DFT results

Crystal & Symmetry & Method & Remark & Result \\
\hline
HfTi2N3 & P-3m1 & PBE & - & elastic stiffness c33 459.6 GPa; elastic stiffness c44 190.3 GPa; νH 0.232; longitudinal sound speed in the polycrystalline material 7.606 km s⁻¹; vt (polycrystal) 4.491 km s⁻¹; Debye temperature from elastic constants 679.7 K \\
NiPtSi & P3m1 & PBE & - & elastic stiffness c33 174.1 GPa; elastic stiffness c44 59.82 GPa \\
TaNbC2 & P-6m2 & PBE & - & elastic stiffness c33 706.1 GPa; elastic stiffness c44 57.42 GPa; νH 0.317 \\
PtSn2S4Se2 & P3m1 & PBE+D3(BJ) & - & elastic stiffness c33 29.97 GPa; elastic stiffness c44 14.34 GPa \\
MoW2Ta2 & I4mm & PBE & - & elastic stiffness c33 416.8 GPa; elastic stiffness c44 94.32 GPa; νH 0.320; longitudinal sound speed in the polycrystalline material 4.909 km s⁻¹; vt (polycrystal) 2.528 km s⁻¹; Debye temperature from elastic constants 329.4 K \\
Sb3Se8 & R-3 & PBE & doubtful: it relaxed to a cell whose proportions differ from the given one's by over 8% & elastic stiffness c33 20.99 GPa; elastic stiffness c44 9.65 GPa; highest Γ-point phonon frequency of the simulation cell 247.7 1/cm; νH 0.341; longitudinal sound speed in the polycrystalline material 2.689 km s⁻¹; vt (polycrystal) 1.322 km s⁻¹ \\
TiHfSe4 & P-3m1 & optB88-vdW & - & elastic stiffness c33 37.59 GPa; elastic stiffness c44 11.29 GPa; νH 0.231 \\
Cu2AuTi & P4/mmm & PBEsol & - & elastic stiffness c33 210.7 GPa; elastic stiffness c44 77.60 GPa; max. atomic spin moment ms 0.276 μB \\
Nb2Ta2Ba5O15 & P-3m1 & PBEsol & - & elastic stiffness c33 189.0 GPa; elastic stiffness c44 52.55 GPa \\
TiRbCsF6 & P3m1 & PBEsol & - & elastic stiffness c33 29.18 GPa; elastic stiffness c44 9.48 GPa; νH 0.301; longitudinal sound speed in the polycrystalline material 3.031 km s⁻¹; vt (polycrystal) 1.618 km s⁻¹; Debye temperature from elastic constants 208.2 K \\
WC-type TaC & P-6m2 & PBEsol & - & elastic stiffness c33 790.0 GPa; elastic stiffness c44 88.22 GPa \\
ZnCd2MgSe4 & I-4 & PBEsol & - & elastic stiffness c33 67.77 GPa; elastic stiffness c44 24.97 GPa; highest Γ-point phonon frequency of the simulation cell 286.2 1/cm; νH 0.351; longitudinal sound speed in the polycrystalline material 3.921 km s⁻¹; vt (polycrystal) 1.879 km s⁻¹ \\
AlNbTiC & P-6m2 & PBE & - & elastic stiffness c33 278.4 GPa; elastic stiffness c44 125.5 GPa; νH 0.210; longitudinal sound speed in the polycrystalline material 7.749 km s⁻¹; vt (polycrystal) 4.692 km s⁻¹; Debye temperature from elastic constants 637.0 K \\
Al4AsPS3 & P-6m2 & PBE & - & elastic stiffness c33 100.6 GPa; elastic stiffness c44 1.74 GPa; highest Γ-point phonon frequency of the simulation cell 389.6 1/cm \\
In4AuPt & R-3m & PBE & - & elastic stiffness c33 101.8 GPa; elastic stiffness c44 22.53 GPa \\
ZrCeO2S2 & R3m & PBE+D3(BJ) & - & elastic stiffness c33 52.58 GPa; elastic stiffness c44 7.55 GPa; νH 0.316 \\
TaSiC2 & P63mc & PBEsol & - & elastic stiffness c33 350.2 GPa; elastic stiffness c44 70.49 GPa \\
SbTaS2Se2 & P-6m2 & PBE+D3(BJ) & - & elastic stiffness c33 48.21 GPa; elastic stiffness c44 5.27 GPa \\
CuCoHf2Ge2 & R3m & PBEsol & - & elastic stiffness c33 256.7 GPa; elastic stiffness c44 80.18 GPa; νH 0.267; longitudinal sound speed in the polycrystalline material 4.962 km s⁻¹; vt (polycrystal) 2.797 km s⁻¹; Debye temperature from elastic constants 364.2 K \\
In4Ca4Sb3As & R3m & PBEsol & - & elastic stiffness c33 73.44 GPa; elastic stiffness c44 28.87 GPa; highest Γ-point phonon frequency of the simulation cell 213.8 1/cm; energy of mixing ΔE_mix (reference states: CaInSb and CaInAs, both in space group R3m) 4.382 meV/atom; νH 0.248; longitudinal sound speed in the polycrystalline material 3.819 km s⁻¹ \\
CdInGaSe4 & I-4 & revPBE & - & elastic stiffness c33 41.40 GPa; elastic stiffness c44 19.94 GPa; highest Γ-point phonon frequency of the simulation cell 229.4 1/cm; energy of mixing ΔE_mix (reference states: CdIn2Se4 and CdGa2Se4, both in space group I-4) -1.330 meV/atom \\